Compound	Symmetry	System	Functional	Remark	Surface formation energy [J m-2]
Na2GaAlS4	I-42m	(110) surface	r2SCAN meta-GGA	-	0.20
(10-12) trigonal La4Ir9B2 surface	P-3m1	-	r2SCAN+rVV10	-	2.22
(0 0 1) monoclinic PtTa7Nb7WO40 surface	Cm	-	r2SCAN meta-GGA	may be polar	0.89
RbKSn2	I41/acd	(310) surface	r2SCAN+rVV10	may be polar	0.38
Ni4H3	I4/mmm	(112) surface	r2SCAN meta-GGA	-	1.53
(0 1 0) monoclinic Ag2AlTe3 surface	Cc	-	r2SCAN meta-GGA	-	0.23
(01-15) rhombohedral Y2MgO2Se2 surface	R-3m	-	r2SCAN+rVV10	-	0.74
RhIr3Si2	P-4m2	(113) surface	r2SCAN meta-GGA	-	2.23
(1 0 0) tetragonal rubidium orthosilicate surface	I-4	-	r2SCAN meta-GGA	-	0.27
(2 2 -1) monoclinic Tl6Cd2Br3Cl7 surface	Cm	-	r2SCAN+rVV10	-	0.27
(0 1 1) orthorhombic CsThCuPo3 surface	Cmcm	-	r2SCAN+rVV10	-	0.40
(1 1 0) monoclinic Zr3WReOsSi3 surface	Pm	-	r2SCAN meta-GGA	-	2.68
(-1 1 2) triclinic C12As4N12BrF31 surface	P1	-	r2SCAN+rVV10	-	0.12
Ho2Pt	Pnma	(112) surface	r2SCAN meta-GGA	-	1.24
(1 0 0) orthorhombic Cr2VBO6 surface	Pna2_1	-	r2SCAN meta-GGA	-	1.64
BaPd	P63/mmc	(20-21) surface	r2SCAN meta-GGA	-	0.65
(1 2 0) orthorhombic Zn3BeS4 surface	Pmn2_1	-	r2SCAN+rVV10	-	0.67
(0 1 -2) triclinic Zn4Ti3Ge3O16 surface	P-1	-	r2SCAN meta-GGA	-	0.98
SrRu3O6	C2/m	(131) surface	r2SCAN meta-GGA	-	1.00
(0 1 1) monoclinic NaMnZnIn14As16 surface	C2	-	r2SCAN meta-GGA	-	0.53
Hg2ScIn3Sn2S12	C2/m	(010) surface	r2SCAN+rVV10	-	0.76
(5 1 0) monoclinic MgZr2O5 surface	C2/c	-	r2SCAN meta-GGA	perhaps lowered by a distortion	1.17
(1 0 3) tetragonal V3WRe5Al surface	I4/mmm	-	r2SCAN meta-GGA	-	3.63
SmRh2Si2	I4/mmm	(103) surface	r2SCAN meta-GGA	-	1.67